crystal; symmetry; functional; result
LiY; P63/mmc, #194; DFT-r2SCAN; "crystallographic density D_x 3.06 g/cm3; decomposition energy (negative if stable) 172 meV per atom; atomization energy per atom 2.68 eV/atom; Fermi-level density of states 1.07 per eV per atom"
Mg2CdTe3; Cc, #9; r2SCAN+rVV10; "crystallographic density D_x 4.46 g/cm3; decomposition energy (negative if stable) 2 meV per atom; atomization energy per atom 2.94 eV/atom"
HfInBiSe; Cm; r2SCAN+rVV10; "crystallographic density D_x 9.55 g/cm3; decomposition energy (negative if stable) 43 meV per atom; atomization energy per atom 4.31 eV/atom; Fermi-level density of states 0.19 per eV per atom"
Cu3Co2Se4; P-42m, #111; DFT-r2SCAN; "crystallographic density D_x 6.07 g/cm3; decomposition energy (negative if stable) 84 meV per atom; atomization energy per atom 3.67 eV/atom; Fermi-level density of states 0.28 per eV per atom"